DFT results

Calculations on the gas-phase dissociation ScMe⁻ → Sc + CH3⁻ with ωB97M-V//ωB97X-D3(BJ) (remark: not checked against measurements) yield a reaction energy for dissociation at 0 K of 2.77 eV.

Calculations on gas-phase bond cleavage in SiHCl2Br⁻ yielding SiHClBr + Cl⁻ with ωB97M-V//ωB97X-D3(BJ) (remark: not checked against measurements) yield a reaction energy for dissociation at 0 K of 1.78 eV.

With ωB97M-V//ωB97X-D3(BJ), we obtain for the gas-phase dissociation InEtCl2⁻ → InEtCl + Cl⁻ (remark: not checked against measurements) a reaction energy for dissociation at 0 K of 1.96 eV.

Calculations on gas-phase bond cleavage in WF2Cl2⁻ yielding WFCl2 + F⁻ with ωB97M-V//ωB97X-D3(BJ) (remark: not checked against measurements) yield a reaction energy for dissociation at 0 K of 4.31 eV.

Calculations on removal of one neutral SH fragment from the free AsH2(SH)⁻ ion to leave AsH2⁻ with ωB97M-V//ωB97X-D3(BJ) (remark: not checked against measurements) yield a reaction energy for dissociation at 0 K of 1.65 eV.

Calculations on the gas-phase dissociation CF3CH=CHCF3⁺ → CF3CHCCF3 + H⁺ (parent molecule: (E)-1,1,1,4,4,4-hexafluoro-2-butene) with ωB97M-V//ωB97X-D3(BJ) (remark: not checked against measurements) yield a reaction energy for dissociation at 0 K of 6.96 eV.

With ωB97M-V//ωB97X-D3(BJ), we obtain for the gas-phase dissociation Cu(NHMe)⁺ → Cu + NHMe⁺ (rearranged) (remark: not checked against measurements) a reaction energy for dissociation at 0 K of 0.97 eV.

With ωB97M-V//ωB97X-D3(BJ), we obtain for the reaction BClBr2⁺(g) → BClBr⁺(g) + Br(g) (remark: not checked against measurements) a reaction energy for dissociation at 0 K of 0.93 eV.